Calculated properties

zinc-blende InP (space group F-43m), interstitial Hf, in the lowest form on its migration path
functional: r2SCAN
remark: this method missed its lab check
relaxation volume (charge +2, Fermi level at the valence band top): 29.6 Å³
relaxation volume (charge +2, Fermi level at the conduction band bottom): 56.9 Å³

wurtzite GaN (space group P63mc), As on N's site next to Be on Ga's site, in its lowest form at each charge
functional: r2SCAN
remark: not checked against measurements
relaxation volume (charge 0): 8.7 Å³
slope of the formation energy with tensile biaxial strain in the (001) plane (charge 0): -140 meV/%
slope of the formation energy with tensile strain under uniaxial stress along [100] (charge 0, minimum over orientations): -60 meV/%
slope of the formation energy with tensile strain under uniaxial stress along [100] (charge 0, maximum over orientations): -41 meV/%

4H-SiC (space group P63mc), vanadium (V, which isn't a vacancy) on Si's site next to a vacancy of C, in its lowest form at each charge
functional: HSEsol
remark: not checked against measurements
relaxation volume (charge +1, Fermi level at the valence band top): -0.2 Å³
relaxation volume (charge +1, Fermi level at the conduction band bottom): 0.2 Å³
slope of the formation energy with tensile biaxial strain in the (001) plane (charge +1, Fermi level at the valence band top): -52 meV/%
slope of the formation energy with tensile strain under uniaxial stress along [100] (charge +1, Fermi level at the valence band top): -20 meV/%

AlN, Be atom occupying an Al lattice site paired with a Ca atom occupying an Al lattice site (Be_Al–Ca_Al), most favourable atomic arrangement for each defect charge
functional: DD-r²SCAN
remark: the pair may not be bound; not checked against measurements
relaxation volume (charge -2, Fermi level at the valence band top): 9.0 Å³
relaxation volume (charge -2, Fermi level at the conduction band bottom): -5.0 Å³
slope of the formation energy with tensile biaxial strain in the (001) plane (charge -2, Fermi level at the valence band top): -447 meV/%
slope of the formation energy with tensile strain under uniaxial stress along [100] (charge -2, Fermi level at the valence band top): -159 meV/%

Ni2Si (space group Pnma), P_i migration, relaxed state P sitting on a Si site, Si expelled, highest migration saddle along [010], P surrounded by 5 Ni and 2 Si, host Ni atoms moved off lattice positions
functional: r2SCAN
remark: rough, from a coarse k-mesh
relaxation volume: 19.8 Å³

Ag (space group Fm-3m), As substituting for Ag at the (111) coherent twin boundary
functional: r²SCAN (VASP)
relaxation volume (far from the fault): -3.2 Å³

rhombohedral LaAlO3 (space group R-3c), F on O's site next to a vacancy of La, in its lowest form at each charge
functional: HSEsol
remark: rough, as the host's stress is far from linear; not checked against measurements
relaxation volume (charge 0): 0.0 Å³

WC (space group P-6m2), Ar at a vacancy trap on the C sublattice, 6 W and 8 C around the argon atom
functional: r2SCAN
remark: rough, from a coarse k-mesh
relaxation volume: 8.9 Å³

alpha-quartz SiO2 (space group P3221), Hf on Si's site next to interstitial H, in its lowest form at each charge
functional: r2SCAN
remark: not checked against measurements
relaxation volume (charge +1, Fermi level at the valence band top): 17.5 Å³
relaxation volume (charge +1, Fermi level at the conduction band bottom): 32.4 Å³
slope of the formation energy with tensile biaxial strain in the (001) plane (charge +1, Fermi level at the valence band top): -67 meV/%
slope of the formation energy with tensile strain under uniaxial stress along [100] (charge +1, Fermi level at the valence band top, minimum over orientations): -75 meV/%
slope of the formation energy with tensile strain under uniaxial stress along [100] (charge +1, Fermi level at the valence band top, maximum over orientations): 28 meV/%

Ge, substitutional Ir dopant (Ir_Ge), most favourable atomic arrangement for each defect charge
functional: r2SCAN
relaxation volume (charge 0): -2.7 Å³
slope of the formation energy with tensile biaxial strain in the (001) plane (charge 0, minimum over orientations): -17 meV/%
slope of the formation energy with tensile biaxial strain in the (001) plane (charge 0, maximum over orientations): 32 meV/%
slope of the formation energy with tensile strain under uniaxial stress along [110] (charge 0, minimum over orientations): -46 meV/%
slope of the formation energy with tensile strain under uniaxial stress along [110] (charge 0, maximum over orientations): 29 meV/%

monoclinic HfO2, C atom occupying an O lattice site paired with a La atom occupying a Hf lattice site (C_O–La_Hf), most favourable atomic arrangement for each defect charge
functional: HSE06
remark: not checked against measurements
relaxation volume (charge -2, Fermi level at the valence band top): 20.6 Å³
relaxation volume (charge -2, Fermi level at the conduction band bottom): 20.5 Å³

GaAs, Ga-on-As antisite paired with a Te atom occupying an As lattice site (Ga_As–Te_As), most favourable atomic arrangement for each defect charge
functional: DD-r²SCAN
relaxation volume (charge -1, Fermi level at the valence band top): 17.6 Å³
relaxation volume (charge -1, Fermi level at the conduction band bottom): -0.7 Å³
slope of the formation energy with tensile biaxial strain in the (001) plane (charge -1, Fermi level at the valence band top, minimum over orientations): -96 meV/%
slope of the formation energy with tensile biaxial strain in the (001) plane (charge -1, Fermi level at the valence band top, maximum over orientations): -91 meV/%
slope of the formation energy with tensile strain under uniaxial stress along [110] (charge -1, Fermi level at the valence band top, minimum over orientations): -47 meV/%
slope of the formation energy with tensile strain under uniaxial stress along [110] (charge -1, Fermi level at the valence band top, maximum over orientations): -43 meV/%